DFT results

At the r2SCAN+rVV10 level, 4L GaS (AbbA/BccB/CbbC/BccB) (stacking written from the bottom layer up, anion sites capitalized) (remark: not checked against measurements) shows a contribution of layer 1 from the bottom to the conduction band minimum of 8 %, a contribution of layer 2 from the bottom to the conduction band minimum of 36 %, a contribution of layer 3 from the bottom to the conduction band minimum of 42 % and a contribution of layer 4 from the bottom to the conduction band minimum of 14 %.